At the PBEsol level, orthorhombic Ti3Ru in Immm (remark: without LO-TO splitting) shows a highest phonon wavenumber at q = 0 (without LO–TO splitting) of 290 cm-1.